Calculated properties

Task: estimate the PBEsol result for a Janus monolayer of SnS-type SnSiTe2 with the SiTe half above and the SnTe half below (relaxed from a polar initial structure) (remark: not checked against measurements; another form is lower than the polar one).
Answer: effective charge from the dipole moment per metal atom divided by its polar displacement 6.5 e